First-principles data

Ag4Zn3Ga4 (Pmmm, #47) by DFT (r2SCAN) → colour CIELAB (L*) 90, colour CIELAB (a*) 0.00, colour CIELAB (b*) -1, colour CIELAB (C*) 1
SrCuIn (P21/m) by DFT (r2SCAN) → colour CIELAB (L*) 77, colour CIELAB (a*) 5, colour CIELAB (b*) 2, colour CIELAB (C*) 5
Mg6RhGa12 (R-3, #148) by DFT (r2SCAN) → colour CIELAB (L*) 90, colour CIELAB (a*) 0.00, colour CIELAB (b*) 1, colour CIELAB (C*) 1
Mg3Zn2Ga2 (Immm, #71) by DFT (r2SCAN) → colour CIELAB (L*) 90, colour CIELAB (a*) -2, colour CIELAB (b*) 0.00, colour CIELAB (C*) 2
Zr2Pd3Cu (P4mm, #99) by DFT (r2SCAN) → colour CIELAB (L*) 71, colour CIELAB (a*) -4, colour CIELAB (b*) -1, colour CIELAB (C*) 4
Nb3V2Mo3 (Immm) by DFT (r2SCAN) → colour CIELAB (L*) 82, colour CIELAB (a*) 0.00, colour CIELAB (b*) 4, colour CIELAB (C*) 4
MgHf2ZrN (P4/mmm, #123) by DFT (r2SCAN) → colour CIELAB (L*) 75, colour CIELAB (a*) 3, colour CIELAB (b*) -3, colour CIELAB (C*) 4
ordered SrPd2Ga1.5Al0.5 (P-4m2, #115) by DFT (r2SCAN) → colour CIELAB (L*) 87, colour CIELAB (a*) -3, colour CIELAB (b*) 11, colour CIELAB (C*) 11
MgRh6SiP3 (P-6m2, #187) by DFT (r2SCAN) → colour CIELAB (L*) 75, colour CIELAB (a*) 0.00, colour CIELAB (b*) 3, colour CIELAB (C*) 3
YbMgTl2 (Fm-3m, #225) by DFT (r2SCAN) → colour CIELAB (L*) 90, colour CIELAB (a*) -3, colour CIELAB (b*) 19, colour CIELAB (C*) 20
Ba3AuO (C2/m) by r2SCAN+rVV10 → colour CIELAB (L*) 71, colour CIELAB (a*) -5, colour CIELAB (b*) 20, colour CIELAB (C*) 21
Zr3Rh2PdZnIn2 (Amm2, #38) by DFT (r2SCAN) → colour CIELAB (L*) 79, colour CIELAB (a*) -3, colour CIELAB (b*) 3, colour CIELAB (C*) 4
YNi2Ga2 (I4/mmm, #139) by DFT (r2SCAN) → colour CIELAB (L*) 77, colour CIELAB (a*) 2, colour CIELAB (b*) 9, colour CIELAB (C*) 9
Pd2AgZn2 (P4/mbm, #127) by DFT (r2SCAN) → colour CIELAB (L*) 78, colour CIELAB (a*) 8, colour CIELAB (b*) -1, colour CIELAB (C*) 9
Ti3VC4 (I4/mmm) by DFT (r2SCAN) → colour CIELAB (L*) 76, colour CIELAB (a*) -3, colour CIELAB (b*) 2, colour CIELAB (C*) 4
CuNiCo4Se8 (F-43m, #216) by DFT (r2SCAN) → colour CIELAB (L*) 75, colour CIELAB (a*) -1, colour CIELAB (b*) 4, colour CIELAB (C*) 4
Mg2InN (P6_3/mmc, #194) by DFT (r2SCAN) → colour CIELAB (L*) 85, colour CIELAB (a*) 0.00, colour CIELAB (b*) 8, colour CIELAB (C*) 8
Sc3Rh3Ge2Si (P-62m, #189) by DFT (r2SCAN) → colour CIELAB (L*) 72, colour CIELAB (a*) 5, colour CIELAB (b*) -2, colour CIELAB (C*) 5
Y3In11 (Immm, #71) by DFT (r2SCAN) → colour CIELAB (L*) 86, colour CIELAB (a*) 1, colour CIELAB (b*) -1, colour CIELAB (C*) 1
BiSc4Te3 (Cmmm, #65) by r2SCAN+rVV10 → colour CIELAB (L*) 60, colour CIELAB (a*) 2, colour CIELAB (b*) -7, colour CIELAB (C*) 7
Mo2Rh3Zn (P4/mmm, #123) by DFT (r2SCAN) → colour CIELAB (L*) 84, colour CIELAB (a*) 0.00, colour CIELAB (b*) 0.00, colour CIELAB (C*) 0.00
Ba2MgGa2 (C2/m, #12) by DFT (r2SCAN) → colour CIELAB (L*) 76, colour CIELAB (a*) -2, colour CIELAB (b*) -1, colour CIELAB (C*) 2
Ca2Mg5Ag4 (Fmmm) by DFT (r2SCAN) → colour CIELAB (L*) 89, colour CIELAB (a*) 0.00, colour CIELAB (b*) 4, colour CIELAB (C*) 4
CaLaMg4 (Imm2) by DFT (r2SCAN) → colour CIELAB (L*) 86, colour CIELAB (a*) -1, colour CIELAB (b*) 8, colour CIELAB (C*) 8
PdTi6N4 (Cmcm, #63) by DFT (r2SCAN) → colour CIELAB (L*) 78, colour CIELAB (a*) 1, colour CIELAB (b*) 3, colour CIELAB (C*) 4
Sr2Au2Zn3 (C2/m) by DFT (r2SCAN) → colour CIELAB (L*) 83, colour CIELAB (a*) 1, colour CIELAB (b*) 0.00, colour CIELAB (C*) 1
SrNiAsH (P4/nmm, #129) by DFT (r2SCAN) → colour CIELAB (L*) 60, colour CIELAB (a*) 1, colour CIELAB (b*) 5, colour CIELAB (C*) 5
Zr2Fe5B4 (Fmmm, #69) by DFT (r2SCAN) → colour CIELAB (L*) 76, colour CIELAB (a*) 2, colour CIELAB (b*) 1, colour CIELAB (C*) 2
Rh2AuBe3 (P4/mmm, #123) by DFT (r2SCAN) → colour CIELAB (L*) 79, colour CIELAB (a*) -3, colour CIELAB (b*) 2, colour CIELAB (C*) 3
YZr5 (Amm2, #38) by DFT (r2SCAN) → colour CIELAB (L*) 83, colour CIELAB (a*) 0.00, colour CIELAB (b*) 1, colour CIELAB (C*) 1
BaAuZn (P6_3/mmc, #194) by DFT (r2SCAN) → colour CIELAB (L*) 81, colour CIELAB (a*) -1, colour CIELAB (b*) 4, colour CIELAB (C*) 4
Sc4Pd2Cu (R-3m, #166) by DFT (r2SCAN) → colour CIELAB (L*) 72, colour CIELAB (a*) 1, colour CIELAB (b*) 21, colour CIELAB (C*) 21